{"compound": "COS adsorbed on a bare NiAl(110) slab", "system": "intact molecule, surface coverage 1.08 nm^-2", "method": "rev-vdW-DF2", "remark": "at best metastable, as a reacted form is lower in r2SCAN+rVV10", "d_min(C_ads-Ni_surf) [Å]": 1.91}
{"compound": "Ni(EtCp)2 adsorbed on Ni-terminated δ-Ni2Si(100) (axes b < a < c) precovered with 22.9 Ni per nm²", "system": "in-plane cell area 1.57 nm²", "method": "rev-vdW-DF2", "d_min(C–Ni), adsorbate C to surface Ni [Å]": 2.02, "maximum C–C bond distance in the adsorbate [Å]": 1.53, "maximum Ni-C bond length within the adsorbate [Å]": 2.25}
{"compound": "CH₂CN/Ni(111)", "method": "rev-vdW-DF2", "d_min(C–Ni), adsorbate C to surface Ni [Å]": 2.01, "d_min(N–Ni), adsorbate N to surface Ni [Å]": 1.90, "intramolecular C–H bond length of the adsorbed species [Å]": 1.09, "d_C–C of the adsorbed species [Å]": 1.42, "intramolecular C–N bond length of the adsorbed species [Å]": 1.29}
{"compound": "CF adsorbed on bare NiSi(010), in the setting Pnma, whose b is the shortest axis", "system": "coverage 0.89 per nm², intact", "method": "r²SCAN+rVV10", "remark": "the thin slab distorts; the surface is metastable, as it has a lower form; a bond of the surface opens", "d_min(C_ads-Ni_surf) [Å]": 2.08, "d_min(C_ads-Si_surf) [Å]": 1.87, "largest-magnitude change in C-F bond length on adsorption (signed) [Å]": 0.095}